Computed values

r²SCAN gives La$_{2}$Mg$_{3}$Ag$_{2}$ (space group C2/m) a compression modulus of 48 GPa. r²SCAN gives LaTi$_{2}$Al$_{20}$ (space group Fd-3m) a compression modulus of 93 GPa. r²SCAN gives α-LaB$_{3}$O$_{6}$ a compression modulus of 128 GPa. r²SCAN predicts that ZrNiGa (space group P-62m) has a compression modulus of 154 GPa.